Q: What does r2SCAN+U give for a (10-14)-oriented surface of TiMnO<sub>3</sub>-II (remark: may be polar)?
A: The surface energy per unit area is 1.73 J/m2.

Q: What does DFT-r2SCAN give for a (012)-oriented surface of ReTiCa<sub>2</sub>O<sub>6</sub> (P2<sub>1</sub>/c)?
A: The surface energy per unit area is 1.58 J/m2.

Task: estimate the r2SCAN+D4 result for the (001) surface of La4SbO4I (P-1).
Answer: surface energy per unit area 0.80 J/m2

Task: estimate the DFT-r2SCAN result for a (01-12)-oriented surface of Sn<sub>7</sub>Ni<sub>7</sub>Ta<sub>6</sub> (R3) (non-spin-polarized).
Answer: surface energy per unit area 1.91 J/m2

Task: estimate the DFT-r2SCAN result for a (011)-oriented surface of KAgNO<sub>3</sub>F (P2<sub>1</sub>2<sub>1</sub>2<sub>1</sub>).
Answer: surface energy per unit area 0.23 J/m2

Q: What does DFT-PBEsol give for the (211) surface of Ac2CoN2 (I4/mmm)?
A: The surface energy per unit area is 1.03 J/m2.

Q: What does DFT-r2SCAN give for the (101) surface of VO(AsO4) (Pnma)?
A: The surface energy per unit area is 0.55 J/m2.

Task: estimate the r2SCAN+rVV10 result for the (20-1) surface of BeAs2O6 (C2).
Answer: surface energy per unit area 0.81 J/m2

Q: What does r2SCAN+rVV10 give for a (111)-oriented surface of PbHgPd<sub>2</sub> (Fm-3m)?
A: The surface energy per unit area is 1.07 J/m2.

Q: What does r2SCAN+rVV10 give for the (001) surface of BaIn2BiSb (P2/m)?
A: The surface energy per unit area is 0.44 J/m2.

Q: What does r2SCAN+rVV10 give for a (102)-oriented surface of Zn<sub>3</sub>Hg<sub>4</sub>MgS<sub>8</sub> (P-4)?
A: The surface energy per unit area is 0.53 J/m2.

Q: What does DFT-r2SCAN give for a (331)-oriented surface of HgRaFrSb (F-43m) (remark: perhaps lowered by a distortion)?
A: The surface energy per unit area is 0.27 J/m2.

Q: What does DFT-r2SCAN give for a (111)-oriented surface of Pt<sub>3</sub>Ir<sub>3</sub>Zr<sub>2</sub> (Pmmm)?
A: The surface energy per unit area is 2.62 J/m2.

Task: estimate the DFT-r2SCAN result for a (13-1)-oriented surface of Cr<sub>2</sub>CdS<sub>3</sub> (Cc).
Answer: surface energy per unit area 0.51 J/m2

Q: What does DFT-r2SCAN give for the (100) surface of Mn11CoGe4 (Pmm2)?
A: The surface energy per unit area is 1.26 J/m2.

Q: What does r2SCAN+rVV10 give for a (11-1)-oriented surface of GaTlSe<sub>2</sub> (Cc)?
A: The surface energy per unit area is 0.40 J/m2.

Task: estimate the DFT-r2SCAN result for the (112̄0) surface of hexagonal CrAuS₂ (P6₃/mmc).
Answer: surface energy per unit area 0.78 J/m2

Task: estimate the DFT-r2SCAN result for a (110)-oriented surface of Ru<sub>2</sub>Fe<sub>2</sub>Li<sub>2</sub>O<sub>9</sub> (Pbcn).
Answer: surface energy per unit area 1.07 J/m2

Q: What does DFT-r2SCAN give for a (001)-oriented surface of K<sub>8</sub>MnGa<sub>4</sub>Al<sub>3</sub>O<sub>20</sub>H<sub>4</sub> (P1) (non-spin-polarized)?
A: The surface energy per unit area is 0.14 J/m2.

Task: estimate the DFT-PBEsol result for the (10-1) surface of MoTc2B2 (C2/m).
Answer: surface energy per unit area 3.23 J/m2

Task: estimate the DFT-r2SCAN result for a (111)-oriented surface of Cu<sub>4</sub>MgCa (F-43m).
Answer: surface energy per unit area 1.11 J/m2

Q: What does DFT-PBEsol give for a (10-15)-oriented surface of Ti<sub>5</sub>B<sub>4</sub>S<sub>3</sub> (P-6m2)?
A: The surface energy per unit area is 2.22 J/m2.

Q: What does r2SCAN+U give for a (311)-oriented surface of V<sub>2</sub>TiO<sub>4</sub> (Fd-3m) (remark: may be polar)?
A: The surface energy per unit area is 1.61 J/m2.

Task: estimate the r2SCAN+rVV10 result for the (100) surface of C12H8N4S2 (P21/c).
Answer: surface energy per unit area 0.12 J/m2